Crystal & Case & Theory & Remark & Δ[φ(vacuum above) − φ(vacuum below)] [V] \\
\hline
van der Waals heterostructure of monolayer MoSe2 on polar monolayer In2S3 (α-In2Se3 structure) & 2×2 on √3×√3 cells at 30° twist, polar layer strained to fit, change on reversing P from away from MoSe2 to toward it & r2SCAN+rVV10 & not checked against measurements; rough, as the gap is nearly or fully closed & 3.150 \\